{"compound": "KAcSeTe", "space_group": "R3m", "method": "PBEsol", "electron band mass [mₑ]": 0.51}
{"compound": "(112̄0) Hf₂InC surface", "space_group": "#160", "system": "8.2 Å film", "method": "HSE12s", "calculated band gap [eV]": 0.00, "experimental value": "bulk Hf2InC (211 MAX phase, P63/mmc): band gap 0 eV (a metal, no gap)"}